crystal  symmetry  case  functional  remark  result
CuMn$_{2}$GeO$_{6}$  R3  -  DFT (r2SCAN)  -  ρ 5.739 g/cm^3; avg. NN distance r$_{NN}$ 1.905 Å; a-axis length 4.958 Å; length of lattice vector c 13.95 Å; ⟨d⟩ from the Cu site to its 6 NNs 2.147 Å
Mn$_{2}$Co$_{3}$In  Cmmm  -  DFT (PBEsol)  -  ρ 9.111 g/cm^3; avg. NN distance r$_{NN}$ 2.433 Å; a-axis length 4.087 Å; b 12.18 Å; length of lattice vector c 2.940 Å; ⟨d⟩ from the In site to its 14 NNs 2.711 Å
Co$_{2}$InAg$_{3}$Au$_{4}$  Amm2  -  DFT (r2SCAN)  not the ground state  ρ 13.40 g/cm^3; avg. NN distance r$_{NN}$ 2.779 Å; a-axis length 4.117 Å; b 4.123 Å; length of lattice vector c 19.63 Å; ⟨d⟩ from the Au site to its 13 NNs 2.901 Å
MoCoGaC  P-3m1  -  DFT (r2SCAN)  -  ρ 8.385 g/cm^3; avg. NN distance r$_{NN}$ 2.156 Å; a-axis length 2.940 Å; length of lattice vector c 12.52 Å; ⟨d⟩ from the Co site to its 3 NNs 1.925 Å
carbon diselenide  Pbcn  -  HSE06+D3  -  ρ 2.749 g/cm^3; avg. NN distance r$_{NN}$ 1.687 Å; a-axis length 6.308 Å; b 8.321 Å; length of lattice vector c 7.822 Å; d$_{avg}$ (Se site to first-shell neighbours) 1.687 Å
HfTi$_{2}$PdNi$_{3}$Sb$_{4}$  Pm  -  DFT (r2SCAN)  -  ρ 8.486 g/cm^3; avg. NN distance r$_{NN}$ 2.575 Å; a-axis length 6.716 Å; b 4.127 Å; length of lattice vector c 7.368 Å; lattice angle β of the conventional cell 90.69 degrees
TaRuCu$_{3}$Pt  Cm  Cm ordering, 42% unlike pairs  DFT (r2SCAN)  -  ρ 13.76 g/cm^3; avg. NN distance r$_{NN}$ 2.509 Å; a-axis length 8.504 Å; b 4.750 Å; length of lattice vector c 8.409 Å; lattice angle β of the conventional cell 108.4 degrees
C$_{16}$H$_{12}$N$_{8}$Te$_{2}$  P$\bar{1}$  -  HSE06+D3  -  ρ 2.171 g/cm^3; avg. NN distance r$_{NN}$ 1.204 Å; a-axis length 5.819 Å; b 7.934 Å; length of lattice vector c 9.961 Å; ⟨d⟩ from the Te site to its 2 NNs 2.075 Å
AuHg$_{4}$  I4/mmm  -  DFT (PBEsol)  -  ρ 15.59 g/cm^3; avg. NN distance r$_{NN}$ 3.019 Å; a-axis length 3.102 Å; length of lattice vector c 22.12 Å; ⟨d⟩ from the Hg site to its 12 NNs 3.139 Å
Nb$_{6}$NiBi$_{2}$  P$\bar{6}$2m  -  DFT (r2SCAN)  -  ρ 9.983 g/cm^3; avg. NN distance r$_{NN}$ 2.677 Å; a-axis length 7.530 Å; length of lattice vector c 3.503 Å; d$_{avg}$ (Nb site to first-shell neighbours) 2.582 Å
Y$_{2}$ScInN$_{4}$  Pmm2  -  hybrid DFT (HSE06)  -  ρ 6.176 g/cm^3; avg. NN distance r$_{NN}$ 2.323 Å
HgPb4S5  R-3m  -  DFT (r2SCAN)  -  ρ 7.763 g/cm^3; avg. NN distance r$_{NN}$ 2.927 Å; a-axis length 4.174 Å; length of lattice vector c 50.60 Å; ⟨d⟩ from the Hg site to its 6 NNs 2.825 Å